First-principles data

[HSE06] F4 H2 In1 K1 in I422: calculated band gap = 4.6 eV
[PBEsol] In1 Sb1 V6 in Pm-3: formation energy = -0.1 eV/atom
[TPSS] Al1 B1 N2 in P3m1, at 2.5 GPa: calculated smallest direct gap = 5.098 eV
[LDA] In2TeSe in P4mm: formation energy = -0.3 eV/atom